## zinc-blende Si₀.₅Ge₀.₅, Br interstitial, an ordered alloy, in the lowest form on its migration path
HSE06 results
remark: a rival form or path lies close; not checked against measurements
lowest eigenvalue of the elastic dipole tensor in charge state +1, with the Fermi level at the VBM (positive for lattice expansion): 6.0 eV
intermediate principal component of the defect elastic dipole in charge state +1, Fermi energy at the valence-band maximum, positive for a defect that expands the host: 8.1 eV
elastic dipole tensor, max. principal value (q = +1, EF at VBM, > 0 for expansion): 30.1 eV

## θ-TaN (space group P-6m2), interstitial B, in the lowest form on its migration path
RPBE results
remark: a rival form or path lies close; not checked against measurements
P_min, lowest principal value of the elastic dipole tensor Pij (P > 0 for expansion): 14.5 eV
second-largest principal component of the elastic dipole tensor (positive if the defect expands the lattice): 16.0 eV
largest principal value of the elastic dipole tensor (positive for lattice expansion): 34.8 eV

## zinc-blende SiC, carbon divacancy, in its lowest form at each charge
HSE06 results
remark: not checked against measurements
lowest eigenvalue of the elastic dipole tensor in charge state +2, with the Fermi level at the VBM (positive for lattice expansion): -19.9 eV
intermediate principal component of the defect elastic dipole in charge state +2, Fermi energy at the valence-band maximum, positive for a defect that expands the host: -9.0 eV
elastic dipole tensor, max. principal value (q = +2, EF at VBM, > 0 for expansion): 17.8 eV

## diamond (C), substitutional B impurity complexed with a substitutional Si impurity, in its lowest form at each charge
HSE06 results
remark: the pair may not be bound
lowest eigenvalue of the elastic dipole tensor in charge state -1, with the Fermi level at the VBM (positive for lattice expansion): 31.0 eV
intermediate principal component of the defect elastic dipole in charge state -1, Fermi energy at the valence-band maximum, positive for a defect that expands the host: 31.0 eV
elastic dipole tensor, max. principal value (q = -1, EF at VBM, > 0 for expansion): 31.6 eV

## epsilon-CoSi, Ta dopant on a Co site
r2SCAN results
remark: not checked against measurements
P_min, lowest principal value of the elastic dipole tensor Pij (P > 0 for expansion): 20.6 eV
second-largest principal component of the elastic dipole tensor (positive if the defect expands the lattice): 20.6 eV
largest principal value of the elastic dipole tensor (positive for lattice expansion): 26.3 eV

## alpha-Co, substitutional Mg impurity
PBEsol results
remark: the same calculation in RPBE missed its lab check
P_min, lowest principal value of the elastic dipole tensor Pij (P > 0 for expansion): 6.5 eV
second-largest principal component of the elastic dipole tensor (positive if the defect expands the lattice): 6.5 eV
largest principal value of the elastic dipole tensor (positive for lattice expansion): 7.7 eV

## wurtzite GaN, Au dopant on a Ga site, in its lowest form at each charge
DD-r²SCAN results
remark: not checked against measurements
lowest eigenvalue of the elastic dipole tensor in charge state +1, with the Fermi level at the VBM (positive for lattice expansion): 9.1 eV
intermediate principal component of the defect elastic dipole in charge state +1, Fermi energy at the valence-band maximum, positive for a defect that expands the host: 11.0 eV
elastic dipole tensor, max. principal value (q = +1, EF at VBM, > 0 for expansion): 11.0 eV

## cubic Sc2O3 (space group Ia-3), vacancy of O next to a vacancy of Sc, in its lowest form at each charge
r2SCAN results
remark: not checked against measurements
lowest eigenvalue of the elastic dipole tensor in charge state -1, with the Fermi level at the VBM (positive for lattice expansion): -0.5 eV
intermediate principal component of the defect elastic dipole in charge state -1, Fermi energy at the valence-band maximum, positive for a defect that expands the host: 8.3 eV
elastic dipole tensor, max. principal value (q = -1, EF at VBM, > 0 for expansion): 9.8 eV